[LAK on r2SCAN geometries] F-43m GaSb containing 5.5×10²⁰ cm⁻³ of Be_Ga defects (3.12% of Ga sites), non-SOC calculation, ordered array of charge-neutral dopants, undoped r2SCAN+rVV10 cell parameters (remark: the same calculation in HSE06 missed its lab check): computed change in the band gap (undoped host with as many holes in jellium) = -0.005 eV, rise of the absorption edge (undoped host with as many holes in jellium) = 0.466 eV, optical effective mass (undoped host with as many holes in jellium) = 0.326 m_e, unscreened plasma energy (undoped host with as many holes in jellium) = 1.52 eV
[PBEsol ΔSCF on r2SCAN+rVV10 geometries] hydroxylated anatase TiO₂(001) slab with 4.7 terminally bound OH per nm² of surface, O atom (in C8H19O3Ti; bonded to H and Ti, and to Ti of the surface; donating an H bond to O) of the adsorbed product of the step O-Ti(OtBu)3* + H2O → O-Ti(OH)(OtBu)2* + tBuOH (earlier: Ti(OtBu)4 binds at O-H and loses OtBu as tBuOH), adsorbed at an areal density of 0.78/nm² (remark: not checked against measurements; the real surface's full reconstruction is left out; the product may have lower forms): core-level O 1s binding-energy shift (relative to O bonded to 2 H in gaseous H2O) = -3.08 eV
[DFT-LDA] La,Gd-codoped t-Hf₀.₅Zr₀.₅O₂ (P42/nmc) with 6.25% La and 6.25% Gd on the cation sublattice and 3.12% of O sites vacant for charge compensation, zero pressure, one Hf₁₄Zr₁₄La₂Gd₂O₆₂ SQS (remark: the same calculation in r2SCAN+rVV10 missed its lab check; the tetragonal cell is distorted, and is tetragonal only on average): mean static permittivity (at fixed strain) = 34.5, lowest principal static permittivity (at fixed strain) = 25.1, middle principal static permittivity (at fixed strain) = 32.7, highest principal static permittivity (at fixed strain) = 45.6
[HSE06 ΔSCF on r2SCAN geometries] bixbyite In2O3 (Ia-3), Zn on In's site next to Zr on In's site, charge 0, on the In site with 6 O at 2.18 Å and the In site with 6 O at 2.13 to 2.23 Å, atom: Zr with 6 O at 2.04 to 2.21 Å, part of the defect (remark: such values missed their lab check, which had only other elements): core-level Zr 3d binding-energy shift (relative to Zr on In's site at charge +1) = -0.48 eV
[r2SCAN+rVV10] clean Si₀.₂₅Ge₀.₇₅(001) with the 2×1 reconstruction, band of the bend of SiH bonded to two Ge and Si (the lower in wavenumber of 2 such; one mode per cell) at the reacting site after the step BH3(g) → BH2* + H* (at the two atoms of one dimer (bare Si and bare Si)), supercell cross-section 2.5 nm² (remark: the product may have lower forms): harmonic wavenumber = 562 cm-1, harmonic wavenumber with D in place of H = 434 cm-1
[DD-PBE0 on HSE06 geometries] 3C-SiC (F-43m), Mn on Si's site, 3C polytype, charge -2, spin 5/2, about Td symmetry, nucleus: C with 4 Si at 1.88 to 1.89 Å, 5.66 Å from the atom with the most spin, mean of 4 alike: isotropic ¹³C hyperfine coupling a = 0.69 MHz, axial ¹³C hyperfine coupling b (A∥ = a + 2b) = 0.08 MHz, net spin on the atom (in its Voronoi cell) = 0.001 electrons
[r2SCAN+rVV10] borosilicate glass with four B to 15 Si (modelled as Si30B8O72), reaction Si-O + NH3 → Si-NH2 + H-O of one molecule with one Si-O bond, at one 1.61 Å bond picked as typical, with the attacked Si bonded to 4 O, and the leaving O to 2 Si at an angle of 144° to the bond, in the product (remark: the glass is a bond-switching model): distance from the attacked Si to the leaving O = 2.53 Å, distance from the attacked Si to the molecule's N = 1.68 Å, distance from the molecule's N to the transferred H = 3.07 Å, distance from the leaving O to the transferred H = 0.97 Å
[PBEsol on r2SCAN geometries] hexagonal NbN (niobium nitride) (P6̄m2), vacancy-assisted Ca migration, Nb-site substitutional–vacancy pair, vacancy also on the Nb site (remark: not checked against measurements; a structure wasn't relaxed in its final electronic state; activation energies built on it missed their lab check): migration barrier (within the (001) plane) = 3.12 eV, upper bound on the migration barrier (in all three dimensions) = 3.51 eV, top of the highest hop in which the guest moves (above the lowest guest-vacancy pair) = 1.09 eV
[PBEsol on rescaled r2SCAN geometries] cubic OsSi (osmium silicide) (Pm3̄m) (remark: not checked against measurements): bulk ballistic conductance per area at 300 K (along [10-1]) = 0.470 ×10¹⁵ S/m²
[LC-ωPBE-D3(BJ)/SMD//B3LYP-D4] aqueous-phase Si-Si bond-breaking reaction of HF₂⁻ with SiH₂-SiH₂ in cyclic SiH₂(SiH₂)₅ (a model compound for amorphous Si), 3 additional explicit water molecules, 1 M etchant, associative pathway, not the lowest path found (remark: this method missed its lab check): Gibbs energy barrier at 25 °C (largest rise from the reactants or any minimum reached first) = 125.9 kJ/mol
[LAK on r2SCAN geometries] amorphous InZnO_x (In/Zn = 1/5), Zn atom (bonded to 4 O; 3.12 Å from the defect) at interstitial H (charge -1; as a hydroxyl; nearest metals Zn at 2.3 Å, Zn at 2.3 Å, Zn at 2.5 Å, Zn at 2.5 Å and In at 2.6 Å) (remark: such values missed their lab check; a learned potential made the glass; it may ionize in a larger cell; metals trap two of the electrons, and in HSE06 such forms are almost never as stable as charge +1): quadrupole coupling C_Q of ⁶⁷Zn = 37.0 MHz
[DD-PBE0] F on O's site in amorphous In-Ga-Zn oxide (In:Ga:Zn = 4:2:3), mean over sites (remark: a learned potential made the glass; not checked against measurements; some of the neutral vacancies are shallow in r2SCAN, and may ionise in a larger cell): Fermi level, counted upwards from the conduction band minimum, at which the ion takes two electrons and parts into a neutral O vacancy and a distant ion (charge +1) = 0.31 eV
[DFT (PBEsol)] Ru (P63/mmc), adsorbed atomic S on the (0001) surface, unreconstructed, with the A step (close-packed, with a square microfacet), on the vicinal (01-19) surface with terraces 10.5 Å wide on average, between A and B steps in turn, one S per 8.1 Å of step (remark: the same calculation in r2SCAN+rVV10 missed its lab check): binding energy to the step (from its best terrace site to its best step site, positive if it gathers at steps) = 0.33 eV, change in the step energy per length (on moving the S from the terrace to the step) = -41 meV/Å, log10 of the ratio of its best step site's occupancy to its best terrace site's (dilute Boltzmann estimate at 25 °C) = 5.6, log10 of the ratio of its best step site's occupancy to its best terrace site's (dilute Boltzmann estimate at 200 °C) = 3.5, log10 of the ratio of its best step site's occupancy to its best terrace site's (dilute Boltzmann estimate at 400 °C) = 2.5
[transition-state theory on rev-vdW-DF2//r2SCAN+rVV10] α-cristobalite SiO₂(101) at a hydroxyl coverage of 4.9 nm⁻² (one OH per silanol Si), reaction O-InEt2* + NH3 → O-InEt(NH2)* + C2H6 (co-reactant's ligand exchange; following O-H* + InEt3 → O-InEt2* + C2H6; the grafted In is bonded to one O and one OH of the surface), slab area 1.63 nm² per cell (remark: r2SCAN+rVV10 missed its lab check on barriers; a lower path may exist): log10 of the rate constant of crossing the barrier in s⁻¹ (from the adsorbed state, 300 °C) = 4.1, log10 of the rate constant of crossing the barrier in s⁻¹ (from the adsorbed state, 400 °C) = 5.4
[harmonic transition-state theory on r2SCAN+rVV10//rev-vdW-DF2] reaction Ti(N(CH3)2)2Cl2* → Ti(CH3NCH2)(N(CH3)2)Cl2* + H* on Al-terminated Al3Ti(110) precovered with 17.1 Al per nm², cell cross-section 1.4 nm^2 (remark: the same calculation in rev-vdW-DF2 missed its lab check on clean surfaces' barriers; may be too fast, as any rise to the separated fragments isn't counted): log10 of the forward rate constant in s⁻¹ (200 °C) = 1.9, log10 of the forward rate constant in s⁻¹ (300 °C) = 3.8, log10 of the forward rate constant in s⁻¹ (400 °C) = 5.1, log10 of the reaction probability per collision from the gas (300 °C) = -8.2
[harmonic transition-state theory on optB88-vdW//rev-vdW-DF2] SiH₃N(CH₃)₂(ads) → SiH₂N(CH₃)₂(ads) + H(ads) on C54 TiSi₂(111) (Si termination, C₆H₆ precoverage 1.7 nm⁻²), cell cross-section 1.82 nm^2 (remark: the same calculation in rev-vdW-DF2 missed its lab check on clean surfaces' barriers; may be too fast, as any rise to the separated fragments isn't counted): log10 of the forward rate constant in s⁻¹ (200 °C) = 12.9, log10 of the forward rate constant in s⁻¹ (300 °C) = 13.0, log10 of the forward rate constant in s⁻¹ (400 °C) = 13.0
[r2SCAN+rVV10] clean Al(111), surface Al atom (bonded to 9 Al, and to F of the adsorbate; 0.2 Å above the adsorbate-free surface's top heavy atom) beside reacted ClF3 (split into Cl (on Al) and 3 × F (on Al)), adsorbed at an areal density of 0.91/nm² (remark: other products may be lower): shortest bond length Al-Al = 2.77 Å, longest bond length Al-Al = 2.95 Å, bond length Al-F (to the adsorbate) = 1.82 Å
[DFT (r2SCAN)] cubic TiN (titanium nitride) (Fm3̄m), freestanding (100) thin film (t = 5.08 nm), 24-layer slab (remark: this method missed its lab check on elements' work functions): work function = 2.80 eV
[DD-PBE0 on HSE06 geometries] wurtzite GaN, Rhᵢ, charge +1, spin 1, about C3v symmetry, nucleus: N with 4 Ga at 1.94 to 1.95 Å, 5.52 Å from the atom with the most spin, mean of 3 alike: isotropic ¹⁴N hyperfine coupling a = 1.27 MHz, axial ¹⁴N hyperfine coupling b (A∥ = a + 2b) = 0.20 MHz, quadrupole coupling eQVzz/h of ¹⁴N = 0.05 MHz, net spin on the atom (in its Voronoi cell) = 0.007 electrons
[DFT (r2SCAN)] amorphous InZnO_x (In/Zn = 2/1), O atom (bonded to 3 In and 1 Zn; 3.88 Å from the defect) at an O vacancy holding two H (charge +2; as one H on metal and a hydroxyl; the missing O was bonded to 4 In; nearest metals In at 1.9 Å, In at 2.0 Å, In at 2.4 Å, In at 2.6 Å and In at 3.3 Å) (remark: not checked against measurements; a learned potential made the glass; includes a lasting rearrangement of the glass; without the cell's charged background, about 0.2 eV higher per unit of positive charge; with the core hole its sign may differ): initial-state O 1s binding-energy shift (relative to its element's mean in the defect-free film) = -0.09 eV, initial-state O 1s binding-energy shift (relative to the same atom without the defect) = -0.03 eV
[one-shot HSE06 on r2SCAN+rVV10 orbitals and geometries] substrate-free Hf₀.₅Zr₀.₅O₂ film with a thickness of 8 cation layers, cut parallel to the (101) plane of the polar Pca21 crystal, c as the polar axis, Hf layers alternating with Zr layers, each surface carrying 3 adsorbed NH₃ per 37 Å² (remark: not checked against measurements; includes the effect of the field from its faces' net charge; it may have no barrier to the lower form; only metastable): excess energy per surface area (mean of both faces, relative to the crystal and free NH3 at 0 K) = 0.651 J/m², energy relative to the bulk monoclinic (P21/c) phase and free NH3 at 0 K = 253.1 meV per cation
[r2SCAN+rVV10] gadolinium-doped Hf₀.₅Zr₀.₅O₂, antipolar orthorhombic phase (Pbca), 12.5% of cation sites doped, 3.12% of oxygen sites vacant as compensation, in-plane lattice fixed to the polar phase's (001) plane at -2% biaxial strain, most stable orientation of this phase, one Hf₁₄Zr₁₄Gd₄O₆₂ special quasirandom structure (remark: not checked against measurements): shortest edge of the pseudocubic cell = 4.985 Å, middle edge of the pseudocubic cell = 5.162 Å, longest edge of the pseudocubic cell = 5.298 Å
[DFT-LDA] a parallel bilayer of H-WTe2 on ZrS2 in AbC BcB stacking, sites lettered from the bottom, anions in capitals, strained to a common lattice (remark: not checked against measurements; rough, as the gap is nearly or fully closed): valence band maximum relative to the vacuum above = -5.049 eV, conduction band minimum relative to the vacuum above = -5.125 eV
[r2SCAN+rVV10] a-InGaZnO₄ surface at a coverage of 6.9 OH/nm², band of the O-H stretch of weakly hydrogen-bonded OH bonded to two Zn (one mode per cell) at the reacting site before the step O-HfCl3* + H2O → O-HfCl2(OH)* + HCl (earlier: HfCl4 binds at O-H and loses Cl as HCl), supercell cross-section 1.2 nm² (remark: one small patch, and a learned potential made the glass; other bonds also changed, which the equation doesn't show): mean length of the stretching bonds = 0.967 Å, Cartesian force constant between the bond's two atoms (along the bond) = 47.7 eV/Å², hydrogen-bond length from H to Cl = 2.58 Å
[DFT (r2SCAN)] a-In–Ga–Zn–O with cation ratio In:Ga:Zn = 1:2:1, O atom (of a hydroxyl; neighbours Ga at 1.96 Å (which has 5 O), Zn at 2.06 Å (3 O); H at 0.969 Å; 0.97 Å from the defect) at interstitial H (charge -1; as a hydroxyl; nearest metals Zn at 2.5 Å, Ga at 2.5 Å, Ga at 2.6 Å, Zn at 2.9 Å and Ga at 3.1 Å) (remark: not checked against measurements; a learned potential made the glass; it may ionize in a larger cell; metals trap two of the electrons, and in HSE06 such forms are almost never as stable as charge +1; includes a lasting rearrangement of the glass; without the cell's charged background, about 0.2 eV higher per unit of positive charge; with the core hole its sign may differ): initial-state O 1s binding-energy shift (relative to its element's mean in the defect-free film) = -0.30 eV, initial-state O 1s binding-energy shift (relative to the same atom without the defect) = -0.43 eV
[DFT (r2SCAN)] PtAl2 (Fm-3m), interstitial F, most stable site, F next to 2 Al, host Pt displaced off the lattice sites: shortest F-Al distance = 1.88 Å, distance of F from the nearest ideal Pt site (a vacated one) = 1.15 Å
[r2SCAN+rVV10//rev-vdW-DF2] N₂H₄* dissociation to NH₂NH* + H* on CO/Mo(110) with 7.1 CO species/nm², cell cross-section 1.12 nm^2 (remark: the same calculation in rev-vdW-DF2 missed its lab check on clean surfaces' barriers; any barrier to entering the layer is left out): energy of the transition state relative to the gas-phase reactant = -1.35 eV
[LAK on r2SCAN geometries] amorphous Ga2O3, O atom (bonded to 3 Ga; 2.66 Å from the defect) at an O vacancy with one H 2.1 Å away (charge -1; as H on metal; the missing O was bonded to 3 Ga; the metals nearest to the vacant site are Ga at 1.4 Å, Ga at 1.6 Å, Ga at 2.2 Å, Ga at 3.2 Å and Ga at 3.6 Å) (remark: such values missed their lab check; a learned potential made the glass; metals trap two of the electrons): quadrupole coupling C_Q of ¹⁷O = 4.92 MHz
[r2SCAN+rVV10] Mn-doped rocksalt ZnO with 33.3% of the cation sites substituted, zero pressure, one Zn₃₂Mn₁₆O₄₈ SQS (remark: not checked against measurements): lattice constant a = 4.313 Å
[hybrid DFT (HSE06)] a regular Si-Si bond with added N near the interface of Si4O5N2 on Si(001), 0.1 Å into the amorphous Si4O5N2 from interface 2 (remark: one site in one model; a lower state of another sort isn't counted; not checked against measurements): binding energy (positive if bound) relative to a free N atom (charge 0 before and after) = 5.71 eV, binding energy (positive if bound) relative to a free N atom (Fermi level at mid-gap of Si) = 5.71 eV
[hybrid DFT (HSE06)] ferroelectric LiNbO₃, Pdᵢ (remark: the guest may have taken a host atom's site; this charge state isn't settled): distance from the Pd atom to its nearest neighbour, O (charge +4) = 1.96 Å, distance from the Pd atom to its nearest neighbour, O (charge +3) = 2.00 Å, distance from the Pd atom to its nearest neighbour, O (charge +2) = 2.17 Å, distance from the Pd atom to its nearest neighbour, O (charge +1) = 2.15 Å, distance from the Pd atom to its nearest neighbour, O (charge 0) = 2.05 Å
[RPBE//rev-vdW-DF2] Co(CH₂CHCH₂)(CO)₃* → Co(CO)₃* + CH₂CHCH₂* over CoSi(100) terminated by Co and Si, CH₃ precoverage 5.1 nm⁻², cell cross-section 1.56 nm^2 (remark: the barrier may be too high, as the path starts above the reactants' lowest state): energy of the transition state relative to the gas-phase reactant = 2.78 eV, energy of the transition state less that on the clean surface, both relative to the gas = 1.85 eV